Relaxed structures from a DFT study of these cases:
- the B step (close-packed, with a triangular microfacet) on the (111) surface of Co (Fm-3m); unreconstructed, one layer high, from the vicinal (553) surface with terraces 9.2 Å wide
- the (553) surface of Co (Fm-3m); unreconstructed, vicinal to (111)

They can include metastable forms, forms that only their symmetry keeps from distorting, and reference structures, such as a clean host or a free molecule. Many lattices were held, and may come from another functional.

A slab (39 Co atoms, net moment 64.3 μB), relaxed in PBEsol:
39
Lattice="2.4482 0 0 1.2241 9.4026 0 0 0 29.1" pbc="T T F"
Co 2.448 7.705 6.093
Co 2.448 0.328 6.489
Co 1.224 2.385 6.937
Co 2.448 4.45 7.363
Co 1.224 6.508 7.742
Co 2.448 8.602 8.231
Co 2.448 1.282 8.68
Co 1.224 3.355 9.122
Co 2.448 5.42 9.576
Co 1.224 7.481 10.038
Co 1.224 0.153 10.51
Co 2.448 2.232 10.954
Co 1.224 4.307 11.393
Co 2.448 6.378 11.845
Co 1.224 8.446 12.297
Co 1.224 1.116 12.743
Co 2.448 3.19 13.193
Co 1.224 5.255 13.647
Co 2.448 7.326 14.097
Co 0 0 14.55
Co 1.224 2.077 15.003
Co 2.448 4.148 15.453
Co 1.224 6.213 15.907
Co 2.448 8.287 16.357
Co 2.448 0.956 16.803
Co 1.224 3.025 17.255
Co 2.448 5.095 17.707
Co 1.224 7.17 18.146
Co 2.448 9.249 18.59
Co 2.448 1.922 19.062
Co 1.224 3.982 19.524
Co 2.448 6.048 19.978
Co 1.224 8.121 20.42
Co 1.224 0.801 20.869
Co 2.448 2.894 21.358
Co 1.224 4.952 21.737
Co 2.448 7.017 22.163
Co 1.224 9.074 22.611
Co 1.224 1.698 23.007

A slab (28 Co atoms, net moment 46.4 μB), relaxed in PBEsol:
28
Lattice="2.4482 0 0 1.2241 9.4026 0 0 0 24.2" pbc="T T F"
Co 1.836 0.287 6.129
Co 0.612 2.313 6.527
Co 1.836 4.37 6.965
Co 3.06 6.432 7.39
Co 1.836 8.49 7.775
Co 1.836 1.187 8.264
Co 0.612 3.267 8.711
Co 1.836 5.343 9.15
Co 3.06 7.407 9.603
Co 0.612 0.066 10.067
Co 1.836 2.144 10.542
Co 0.612 4.22 10.985
Co 1.836 6.296 11.43
Co 3.06 8.369 11.873
Co 0.612 1.034 12.327
Co 1.836 3.107 12.77
Co 3.06 5.183 13.215
Co 1.836 7.258 13.658
Co 3.06 9.337 14.133
Co 0.612 1.996 14.597
Co 1.836 4.06 15.05
Co 3.06 6.136 15.489
Co 1.836 8.216 15.936
Co 1.836 0.913 16.425
Co 0.612 2.97 16.81
Co 1.836 5.033 17.235
Co 3.06 7.09 17.673
Co 1.836 9.116 18.071
